Computed values

formula; symmetry; method; bulk modulus [GPa]
tetragonal TaCu5; P4/mmm, tetragonal; PET-OMat-S (machine-learned potential); 147